[PBEsol+DMFT] TiMo₃C₂N₂ (P3m1), P_C (next to 3 Mo and 3 Ti), 1 in 8: maximum long-time d-shell magnetic moment in the paramagnetic phase = 0.213 μB, largest equal-time local magnetic moment of any d shell = 1.739 μB
[PBEsol+DMFT] VCrFe₂(110) (F4̄3m), 4.0 Å film: maximum long-time d-shell magnetic moment in the paramagnetic phase = 1.226 μB, largest equal-time local magnetic moment of any d shell = 2.122 μB, quasi-particle mass in units of the bare band mass = 2.387
[PBEsol+DMFT] Na₃NbSe₄ (I4̄3m), neutral V_Se, 32-atom cell: maximum long-time d-shell magnetic moment in the paramagnetic phase = 1.387 μB, largest equal-time local magnetic moment of any d shell = 2.001 μB
[PBEsol+DMFT] Ti4CN3 (Cmmm), F substituting for N (site 1 of 2), 16.7% F: maximum long-time d-shell magnetic moment in the paramagnetic phase = 0.068 μB, largest equal-time local magnetic moment of any d shell = 1.477 μB
[PBEsol+DMFT] PtNiCu₂ (I4̄m2): maximum long-time d-shell magnetic moment in the paramagnetic phase = 0.353 μB, largest equal-time local magnetic moment of any d shell = 1.022 μB
[PBEsol+DMFT] CoS₂O₆F₂ (cobalt(II) fluorosulfate) (P3̄), two-dimensional crystal, 1 layer: maximum long-time d-shell magnetic moment in the paramagnetic phase = 2.876 μB, largest equal-time local magnetic moment of any d shell = 2.899 μB
[PBEsol+DMFT] NbCrN (P4/nmm), P_N, 1 in 8: maximum long-time d-shell magnetic moment in the paramagnetic phase = 0.158 μB, largest equal-time local magnetic moment of any d shell = 1.957 μB
[PBEsol+DMFT] Ca3Pd9B2Ge (P-3m1), Al substituting for B, 1 in 4: maximum long-time d-shell magnetic moment in the paramagnetic phase = 0.015 μB, largest equal-time local magnetic moment of any d shell = 0.674 μB